Computed values

Formula, System, Theory, Remark, Formation energy in charge state +1 [eV], Formation energy in charge state 0 [eV], Formation energy in charge state -1 [eV], Formation energy in charge state -2 [eV]
amorphous SiO2, "interstitial O, mean over sites, Fermi level at the valence band's top, against O2 molecules", r2SCAN, the same calculation in HSE06 failed its lab check; a learned potential made the glass, 0.94, 1.13, 4.25, 7.93